Simulation summary

Q: What does r2SCAN+rVV10 give for HCOOH adsorbed on GaN(0001), with NH2 on three in four of the top Ga atoms and NH3 on the rest (coverage 0.95 per nm², intact) (remark: not checked against measurements; the slab has an unscreened polarization field; at best metastable, as a reacted form is lower in r2SCAN+rVV10)?
A: The adsorption energy (negative if bound) is -0.64 eV.

Task: estimate the r2SCAN + T-matrix and Boltzmann transport result for the point defect Co_Si in 3C-SiC (electrically neutral, paramagnetic with 1 unpaired e⁻) (remark: this method missed its lab check; leaves out scattering by the defect's spin or reorientation; rough, as its spin state depends on the k-points; rough, as a distortion around the defect is nearly unstable).
Answer: lattice thermal conductivity at 300 K (1e17 defects/cm³) 472 W/(m K), lattice thermal conductivity at 300 K (1e18 defects/cm³) 403 W/(m K), lattice thermal conductivity at 300 K (1e19 defects/cm³) 254 W/(m K) and lattice thermal conductivity at 300 K (1e20 defects/cm³) 87.6 W/(m K)

Q: What does r2SCAN ΔSCF on HSE06 geometries give for an added O atom (bonded to 2 Si at 1.62 Å with an angle of 162°; 3.5 Å into the Si from the Si/SiO2 interface at the channel's upper face) at interstitial O (charge 0; 3.5 Å into the Si from the Si/SiO2 interface at the channel's upper face) in a stack of HfO2 on Si(001) with an interfacial SiO2 layer (remark: atoms' shifts narrowly missed their lab check; one small model of the interface; includes this model's interface dipole)?
A: The core-level O 1s binding-energy shift (relative to the mean line inside the amorphous SiO2 on the channel's upper face without the defect) is -1.46 eV.

Q: What does LAK on r2SCAN geometries give for an In atom (bonded to 6 O; 3.52 Å from the defect) at an O vacancy holding one H (charge -1; as H on metal; the missing O was bonded to 2 In and 2 Zn; nearest metals In at 1.6 Å, In at 2.0 Å, Zn at 2.1 Å, Zn at 3.2 Å and Zn at 3.5 Å) in amorphous In-Ga-Zn oxide (In:Ga:Zn = 5:1:3) (remark: such values missed their lab check, which had only other elements; a learned potential made the glass; metals trap two of the electrons, and in HSE06 such forms are almost never as stable as charge +1)?
A: The quadrupole coupling C_Q of ¹¹⁵In is -200 MHz.

Q: What does r2SCAN+rVV10 give for a vacuum-separated HfO2 (111) slab containing 5 cation planes and constructed from the nonpolar orthorhombic structure (space group Pbcn) (1 adsorbed HF per face per 48 Å² surface unit cell, indices based on a 4.9 × 5.7 × 5.2 Å unit cell) (remark: not checked against measurements; the bare film is only metastable; it may have no barrier to the lower form; only metastable)?
A: The energy change from the bare film (per HF taken up, negative if favorable) is -2.724 eV.

Task: estimate the RPBE//r2SCAN+rVV10 result for the etch step (*O)2SiF2 + Cl(g) → (*O)SiClF2 + *O• (Cl• breaking the Si-O back bond, from the Si side; once the site has reacted with 1 HF) on α-cristobalite SiO2(101) with 4.9 F per nm² (1.63 nm² cell) (remark: not checked against measurements; without the halogen atom's spin-orbit coupling).
Answer: adsorption energy before reaction (negative if bound) 0.13 eV and reaction energy (from the separated reactants to the product) 0.84 eV

Task: estimate the DFT-HSE06 result for cation-codoped polar orthorhombic HfO2 containing Sr (6.25% of cation sites) and Ta (12.5% of cation sites) (stress-free, one Hf26Ta4Sr2O64 SQS, monodomain, 1 = long axis, 3 = polarization direction with fluorite as the nonpolar reference) (remark: not checked against measurements).
Answer: piezoelectric constant d33 -1.0 pm/V, piezoelectric constant d31 -8.6 pm/V, piezoelectric constant d32 -1.6 pm/V, piezoelectric constant d15 -5.1 pm/V, piezoelectric constant d24 7.4 pm/V and piezoelectric constant d33,f of a clamped film (along c) -3.29 pm/V

Q: What does DLPNO-CCSD(T)/CBS//B3LYP-D4 plus ωB97M-V/SMD solvation give for the transformation of NH2OH plus SiH(OH)2(SiH3) into SiH(OH)2(ONH2) plus SiH4 under aqueous conditions (1 mol dm⁻³ in pure water, undissociated forms, no explicit solvent) (remark: checked against only a few measurements)?
A: The Gibbs energy of reaction at 25 °C is -115.5 kJ/mol.